First-principles data

trigonal TaTe4Ti (space group P-3m1), -4.5% axial strain along [11-20] at fixed cross-section | PBE+D3(BJ) | mean nearest-neighbour distance: 2.737 Å | distance from tellurium to the closest atom in its first coordination shell: 2.709 Å | first-shell Te bond distance (max.): 2.787 Å
orthorhombic CoFePdRh (space group Pmmm), lattice parameters set to FeCoPdNi values | GGA-PBEsol | mean nearest-neighbour distance: 2.528 Å | mean bond length between the Rh site and its 12 nearest neighbours: 2.556 Å
rhombohedral ordered SnSe0.5Te0.5 (space group R-3m), shear strain of +6.75% between the [1-100] and [0001] directions | GGA-PBE | mean nearest-neighbour distance: 2.979 Å | distance from tellurium to the closest atom in its first coordination shell: 3.097 Å | first-shell Te bond distance (max.): 3.231 Å
monoclinic AlGa5N2P4 (space group Cm), -3% axial strain along [010] at fixed cross-section | GGA-PBEsol | mean nearest-neighbour distance: 2.111 Å | distance from nitrogen to the closest atom in its first coordination shell: 1.963 Å | first-shell N bond distance (max.): 2.044 Å
trigonal MoReS8Ti2 (space group P3m1), shear strain of +6.75% between the [11-20] and [1-100] directions | PBE+D3(BJ) | mean nearest-neighbour distance: 2.387 Å | distance from molybdenum to the closest atom in its first coordination shell: 2.389 Å | first-shell Mo bond distance (max.): 2.451 Å
Br3ClFeMg, sheet | GGA-PBEsol | mean nearest-neighbour distance: 2.536 Å | vertical height h between the lowest and highest atoms: 3.011 Å | lattice parameter along the a axis: 3.675 Å | lattice parameter b: 6.433 Å | mean bond length between the Fe site and its 6 nearest neighbours: 2.570 Å
AlSbSe2Te, sheet | GGA-PBE | mean nearest-neighbour distance: 2.684 Å | vertical height h between the lowest and highest atoms: 6.829 Å | lattice parameter along the a axis: 3.952 Å | lattice parameter b: 7.016 Å | mean bond length between the Al site and its 3 nearest neighbours: 2.534 Å
tetragonal AlMgSi (space group P4/nmm), lattice parameters set to NaAlSi values | GGA-PBEsol | mean nearest-neighbour distance: 2.775 Å | mean bond length between the Mg site and its 13 nearest neighbours: 3.289 Å
Ga3AlN4 (space group P3m1), +3% biaxial strain in the (0001) plane, other dimensions held | GGA-PBEsol | mean nearest-neighbour distance: 1.962 Å | distance from gallium to the closest atom in its first coordination shell: 1.979 Å | first-shell Ga bond distance (max.): 1.985 Å
monoclinic HfO8Sn2Zr (space group Pm), lattice parameters set to HfZrTi2O8 values | GGA-PBEsol | mean nearest-neighbour distance: 1.972 Å | mean bond length between the Sn site and its 5 nearest neighbours: 2.018 Å
orthorhombic NiSi2Zr (space group Pmma), lattice parameters set to ZrTiSi2 values | GGA-PBEsol | mean nearest-neighbour distance: 2.444 Å | mean bond length between the Ni site and its 7 nearest neighbours: 2.539 Å
monoclinic NbO8Ti3 (space group C2/m), (001)-plane biaxial strain: +2.4%, cell clamped out of plane | GGA-PBEsol | mean nearest-neighbour distance: 1.994 Å | distance from niobium to the closest atom in its first coordination shell: 2.006 Å | first-shell Nb bond distance (max.): 2.033 Å
orthorhombic indium oxide (space group Pbca), shear strain of +2.25% between the [100] and [001] directions | r²SCAN | mean nearest-neighbour distance: 2.127 Å | distance from oxygen to the closest atom in its first coordination shell: 2.106 Å | first-shell O bond distance (max.): 2.293 Å
Mg3Cd2O5 (space group Immm), on the lattice of Mg3Zn2O5 | GGA-PBE | mean nearest-neighbour distance: 2.067 Å | mean bond length between the Cd site and its 6 nearest neighbours: 2.249 Å
TaSiCSn (space group P3m1), on the lattice of GeSiCSn | GGA-PBE | mean nearest-neighbour distance: 2.379 Å | mean radius of the first coordination shell around the tantalum site: 3.088 Å
TeSe5 (space group C2), +1.5% biaxial strain in the (010) plane, other dimensions held | GGA-PBEsol | mean nearest-neighbour distance: 2.487 Å | distance from selenium to the closest atom in its first coordination shell: 2.438 Å | first-shell Se bond distance (max.): 2.666 Å